compound	symmetry	system	theory	remark	result
In-doped ZnO (P63mc, 2.08% of Zn sites substituted, 8.8×10²⁰ cm⁻³)	-	periodic array of neutral dopants, at the undoped r2SCAN lattice	DFT-r2SCAN	not checked against measurements	direction-averaged linear strain of the lattice at zero stress 0.289 %; relative c-axis expansion expected on cell optimization 0.334 %; in-plane lattice strain (⊥ c) on relaxing the cell 0.267 %; dopant lattice expansion coefficient β = (Δa/a)/N 3.28 Å^3; calculated ΔE_g from dopant-induced strain only -0.014 eV
a-In-Ga-O (cation ratio In:Ga = 2:1)	-	Ga atom (bonded to 5 O; 3.13 Å from the defect) at an O vacancy holding two H (charge 0; as two H on metals; the missing O was bonded to 3 In and 1 Ga; nearest metals Ga at 1.9 Å, In at 2.2 Å, In at 2.3 Å, In at 2.5 Å and In at 3.4 Å)	DFT-r2SCAN	not checked against measurements; a learned potential made the glass; with the core hole its sign may differ	Ga 1s binding energy shift in the initial-state approximation, relative to the Ga mean in the pristine film -0.13 eV; Ga 1s binding energy shift in the initial-state approximation, relative to the same atom without the defect 0.07 eV
additional O atom in a-W36Si14N50	-	mean over cells, without zero-point energy	RPBE on rescaled r²SCAN geometries	not checked against measurements; for H in metallic glasses such barriers are mostly above the measured ones; a learned potential made the glass	per-atom permeation barrier with respect to gaseous triplet O2 -0.07 eV; E_a for diffusion 3.37 eV
gas-phase protolysis MoH2Cp2 + HCOOH → MoH2(HCOO)Cp + CpH	-	-	transition-state theory with Eckart tunneling on PBE0-D3(BJ)//ωB97X-D3(BJ)	the same calculation in ωB97M-V missed its lab check on rates; needs a change of spin, so may be far slower	log10 k (k in cm³ molecule⁻¹ s⁻¹, 100 °C, singlet path, high-pressure limit) -33.8; log10 k (k in cm³ molecule⁻¹ s⁻¹, 200 °C, singlet path, high-pressure limit) -29.7; log10 k (k in cm³ molecule⁻¹ s⁻¹, 300 °C, singlet path, high-pressure limit) -27.0; log10 k (k in cm³ molecule⁻¹ s⁻¹, 400 °C, singlet path, high-pressure limit) -25.1
gas-phase reaction PbH4 → PbH2 + H2	-	-	PBE0-D3(BJ)	not checked against measurements	enthalpy of activation, ΔH‡, at T = 298 K for one step 160.6 kJ/mol; S_TS − S_reactants at 298 K and 1 bar, single step 22 J/(mol K)
a-In-Zn-O (cation ratio In:Zn = 1:3)	-	O atom (neighbours Zn at 1.96 Å (which has 4 O), In at 2.18 Å (6 O), In at 2.26 Å (6 O), In at 2.38 Å (6 O); 3.27 Å from the defect) at an O vacancy (charge 0; the missing O was bonded to 1 In and 3 Zn; nearest metals Zn at 1.8 Å, Zn at 1.8 Å, Zn at 1.8 Å, In at 2.2 Å and Zn at 3.1 Å), 1 eV broadening, energy scale calibrated to ZnO's measured peak	r²SCAN with half a core hole	not checked against measurements; a learned potential made the glass; includes a lasting rearrangement of the glass	O K-edge XAS peak cross-section (1st of 2 peaks) 0.87 Mb; O K-edge absorption cross section at the 2nd of 2 peaks 1.10 Mb
aluminum	#225	under a constant hydrostatic pressure of 8 GPa, in tension along [111], other stresses relaxed, stress and strain counted from the hydrostatic state	DFT-r2SCAN	past the first instability in r2SCAN	enthalpy per atom at 20% tensile strain relative to zero strain 208.3 meV atom⁻¹; enthalpy per atom at 22.5% tensile strain relative to zero strain 249.6 meV atom⁻¹; enthalpy per atom at 25% tensile strain relative to zero strain 291.8 meV atom⁻¹; enthalpy per atom at 27.5% tensile strain relative to zero strain 334.4 meV atom⁻¹; enthalpy per atom at 30% tensile strain relative to zero strain 377.0 meV atom⁻¹; enthalpy per atom at 32.5% tensile strain relative to zero strain 419.1 meV atom⁻¹
surface decomposition of SiCl2F* to SiClF* + Cl* on the Si termination of tetragonal-phase WSi2(112)	-	-	harmonic transition-state theory on r²SCAN+rVV10//rev-vdW-DF2	the same calculation in rev-vdW-DF2 missed its lab check on barriers; the saddle has no imaginary mode on a rigid slab; the surface itself rearranges	log₁₀ of the forward rate constant k_f (s⁻¹) at 200 °C 11.0; log₁₀ of the forward rate constant k_f (s⁻¹) at 300 °C 11.2; log₁₀ of the forward rate constant k_f (s⁻¹) at 400 °C 11.4; log₁₀(k_−1/s⁻¹), reverse step, per site with θ = 1 for each reacting adsorbate, T = 300 °C 7.9